DFT results

Compound & Symmetry & System & Method & Remark & Highest zone-center phonon frequency [cm-1] \\
\hline
MgHg3SeTe3 & R3m & -0.8% biaxial strain in the (0001) plane & PET-OMat-S (machine-learned potential) & without LO-TO splitting & 250 \\
indium tantalum niobium oxide In$_{2}$TaNbO$_{8}$ & P2 & +1.5% biaxial strain in the (010) plane, other dimensions held & GGA-PBEsol & without LO-TO splitting & 769 \\
AuNi & Pm-3m & - & HSE & without LO-TO splitting & 205 \\
SnGeSi$_{2}$O$_{8}$ & P2/m & - & GGA-PBEsol & without LO-TO splitting & 892 \\
sodium strontium aluminum hydride NaSrAlH$_{6}$ & F$\bar{4}$3m & +3% shear strain between [001] and [110] & r2SCAN+D4 & without LO-TO splitting & 1591 \\
Ti$_{3}$Ir$_{2}$CoAl$_{3}$ intermetallic & P$\bar{6}$2m & - & GGA-PBEsol & without LO-TO splitting & 386 \\
In2GeTe & I-42d & -1.6% biaxial strain in the (001) plane & r²SCAN & without LO-TO splitting & 249 \\
strontium zirconium bismuth oxide SrZrBi$_{2}$O$_{8}$ & C2/m & - & SevenNet-l3i5 (machine-learned potential) & without LO-TO splitting & 669 \\